DFT results

crystal, case, method, remark, result
reaction Ru(acac)2* → Ru(acac)* + acac* on Al/Ru-terminated RuAl(110), acac: acetylacetonate, optB88-vdW//rev-vdW-DF2, this method puts whole depositions too far uphill, "reaction energy relative to isolated adsorbed species, without coadsorbate interactions -0.27 eV"
α-cristobalite SiO2(101) with 4.9 F per nm², "ligand transfer F* + B(CH3)3 → CH3* + BF(CH3)2, which hands CH3 to a top Si atom (originally bonded to 3 O and 1 F), 1.63 nm² cell", r2SCAN+rVV10, -, "zero-point energy contribution to the activation energy from the adsorbed state 0.04 eV; ZPE(TS) − ZPE(separated reactants) 0.07 eV; ΔZPE of adsorption before reaction 0.04 eV; zero-point energy correction to the reaction energy, from separated reactants to separated products 0.01 eV"